{"formula": "β-Ga2O3", "sg": "C2/m", "case": "Fe on Ga's site next to interstitial H, charge 0, spin 2, on the Ga site with 6 O at a mean 2.00 Å, about C1 symmetry, nucleus: O with 1 H at 0.99 Å, 2 Ga at 1.90 to 2.07 Å and 1 Fe at 2.30 Å, 2.3 Å from the atom with the most spin", "xc": "PBEsol on HSE06 geometries", "isotropic ¹⁷O HFCC [MHz]": -11.7, "¹⁷O anisotropic HFCC A_aniso (A∥ = A_iso + 2A_aniso) [MHz]": -1.67, "electric quadrupole interaction constant eQV_zz/h of O-17 [MHz]": 5.03, "Voronoi spin population of the atom [electrons]": 0.034}
{"formula": "tetragonal SrTiO3", "case": "Ir dopant on a Ti site, charge 0, spin 1/2, about C1 symmetry, nucleus: O with 1 Ir at 1.95 Å, 1 Ti at 2.00 Å and 3 Sr at 2.65 to 2.77 Å, 1.95 Å from the atom with the most spin", "xc": "PBEsol on HSE06 geometries", "remark": "some of the distortion may be the host's own", "isotropic ¹⁷O HFCC [MHz]": -2.94, "¹⁷O anisotropic HFCC A_aniso (A∥ = A_iso + 2A_aniso) [MHz]": -15.7, "electric quadrupole interaction constant eQV_zz/h of O-17 [MHz]": -4.69, "Voronoi spin population of the atom [electrons]": 0.107}